Calculated properties

S (P41212), at 4 GPa; PET-OMat-S (machine-learned potential) (remark: doubtful: it includes the strain energy of another functional's geometry); relative enthalpy ΔH vs. the P42/mnm polymorph -21.41 meV/atom
CS2 (P63/mmc), at 1.5 GPa; r2SCAN-L (remark: doubtful: it includes the strain energy of another functional's geometry); relative enthalpy ΔH vs. the P42/mnm polymorph 1451 meV/atom
CSe2 (P42/mnm), at 4 GPa, started as P41212; RPA@r2SCAN; relative enthalpy ΔH vs. the P42/mnm polymorph 8.84 meV/atom